DFT results

Y$_3$Tl$_3$S$_3$TeSe$_2$ in Cm by DFT-r2SCAN → V/N 29 Å³ per atom
LaY$_2$TiO in P4/mmm by SevenNet-0 (machine-learned potential) → elastic tensor component C$_{44}$ 20.82 GPa, polycrystalline Poisson's ratio ν (Hill average) 0.346, isotropic aggregate V$_P$ 4.325 km s⁻¹, transverse sound velocity v$_t$ of the polycrystalline aggregate 2.099 km s⁻¹, Debye temperature from elastic constants 241.3 K
Sr$_2$InBiO$_6$ in C2/m by MACE-MPA-0 (machine-learned potential) (remark: without LO-TO splitting) → highest phonon wavenumber at q = 0 (without LO–TO splitting) 621 1/cm
alpha-O in C2/m, at 4.5 GPa by r2SCAN+D3(BJ) → net magnetization 1.0 μ_B/atom
TaIrPdNi in I-4m2 by DFT-PBEsol → E$_f$ -0.4 eV per atom
Pt in Fm$\bar{3}$m, +3% uniaxial strain parallel to [001] by DFT-PBEsol → electronic density of states near the Fermi level (within about 0.2 eV) 1.788 states/eV per atom, Fermi velocity averaged over the Fermi surface 4.282 10⁵ m/s, free-carrier plasma energy averaged over all directions 8.829 eV, intraband plasma frequency ω$_p$ (E ∥ ab) 8.865 eV, ħω_p,c 8.756 eV, mean ρ$_0$ × λ over crystal directions 3.526 10⁻¹⁶ Ω m² [observed: unstrained Pt (Fm-3m): plasma energy 6.6 eV (300 K, infrared Drude fit), plasma energy 5.1 eV; unstrained Pt (fcc, Fm-3m): plasma energy 5.15 eV (optical)]
Ti$_4$AuCu in P4/mmm by LAK → electronic density of states near the Fermi level (within about 0.2 eV) 0.439 states/eV per atom
marcasite-type RuN$_2$, +4.5% uniaxial strain parallel to [001] by SCAN → computed band gap 0.0 eV
Zn$_4$SeTe$_3$ in I$\bar{4}$2m by HISS+SOC → CBM effective mass 0.13 m₀
Cu3AuAg8 in C2/m by r2SCAN+D3(BJ)+SOC → V/N 16 Å³ per atom
AuIrSe2 in R-3m by DFT-PBEsol → lowest ω$_{opt}$(Γ) (< 0 if imaginary) 64.24 1/cm
LaAuSe$_2$ in C2/m, -2% (001) biaxial strain by DFT-PBEsol → V/N 28 Å³ per atom
HfZr$_2$S$_2$Se$_4$ in P3m1, +0.75% (0001) biaxial strain by rVV10 (remark: without LO-TO splitting) → highest phonon wavenumber at q = 0 (without LO–TO splitting) 298 1/cm
ZrTi$_4$NbN$_6$ in P3m1 by DFT-HSE06 → computed band gap 0.0 eV
Ru$_2$Pt in P$\bar{6}$2m by r2SCAN+rVV10 → E$_f$ 0.1 eV per atom
CaReF$_6$ in R$\bar{3}$, +2% (11$\bar{2}$0) biaxial strain by HSEsol → V/N 18 Å³ per atom